At the r²SCAN + T-matrix and Boltzmann transport level, Al at a substitutional site in cubic C (carbon) (Fd-3m, no. 227) (q = +1, S = 2/2, without phonon–carrier scattering, n_def = 1×10²⁰ cm⁻³) (remark: this method missed its lab check on dopants that give free carriers; leaves out scattering by the defect's spin or reorientation; rough, as its spin state depends on the k-points; sensitive to a small gap between the defect's levels) shows a lattice thermal conductivity reduction at 300 K of 73 % and an additional thermal resistivity at 300 K of 1.2 m K/kW.
At the r²SCAN + T-matrix and Boltzmann transport level, Ag incorporated on the C sublattice in 3C-silicon carbide (defect charge +3, concentration 1e20 cm⁻³, carrier-phonon scattering not included) (remark: this method missed its lab check on dopants that give free carriers; the defect's scattering is probably a little low) shows a lattice thermal conductivity reduction at 300 K of 63 % and an additional thermal resistivity at 300 K of 3.4 m K/kW.
According to PBEsol (partly with r²SCAN force constants) + T-matrix and Boltzmann transport, W incorporated on the In sublattice in zinc-blende indium phosphide (F-43m, no. 216) (q = +1, S = 2/2, without phonon–carrier scattering, n_def = 1×10²⁰ cm⁻³) (remark: the same calculation in r2SCAN missed its lab check on dopants that give free carriers; the defect's scattering is probably a little low; leaves out scattering by the defect's spin or reorientation) has a lattice thermal conductivity reduction at 300 K of 48 % and an additional thermal resistivity at 300 K of 18 m K/kW.